- GeNbTe$_6$ (space group No. 12): r2SCAN+rVV10 interfacial adhesion work W$_{adh}$ with Al(111) at the r²SCAN+rVV10 level 0.57 J/m^2, γ$_{int}$ with Al(111) (r²SCAN+rVV10) 0.72 J/m^2, wetting ratio with the aluminum (111) surface calculated using r2SCAN with the rVV10 van der Waals correction 0.259
- Hf3SiO8 (space group P-43m): r2SCAN+rVV10 interfacial adhesion work W$_{adh}$ with Al(111) at the r²SCAN+rVV10 level 1.36 J/m^2, wetting ratio with the aluminum (111) surface calculated using r2SCAN with the rVV10 van der Waals correction 0.62